DFT results

## hexagonal Ca3SiO5 (tricalcium silicate) [P6_3mc], Al replacing Si, 1 in 4
MACE-MPA-0+D3(BJ) (machine-learned potential) results
energy of substitution: 1.49 eV

## triclinic GeSi7Sn4 [P1], Al replacing Sn (site 2 of 4), 1 in 12
r2SCAN meta-GGA results
energy of substitution: -0.23 eV

## GaAlBi2 [R3m], Te substituting for Bi (next to 3 Al and 1 Ga), 1 in 14
HSE06 hybrid DFT results
remark: doubtful: it includes the strain energy of another functional's geometry
energy of substitution: -0.26 eV

## tetragonal AlCoCuTa [P4mm], Ir replacing Co, 1 in 8
DFT (PBEsol) results
energy of substitution: -0.60 eV